delafossite YCuO<sub>2</sub> (space group R-3m), uniaxial ε_[0001] = +1%, ε<sub>⊥</sub> = 0 by PBE0 → theoretical VBM–CBM gap 4.73 eV [experiment: unstrained YCuO2 (phase not stated): optical gap 3.5 eV]
trigonal VMo<sub>7</sub>N<sub>8</sub> (space group P3m1) by r²SCAN → theoretical VBM–CBM gap 0.00 eV
BaHI (space group P4/nmm), +3.38% shear strain between [100] and [001] by HSE06 → theoretical VBM–CBM gap 3.81 eV
GeSiO4 (space group F-43m), on the lattice of HfSiO4 by HSE06@PBE → theoretical VBM–CBM gap 3.19 eV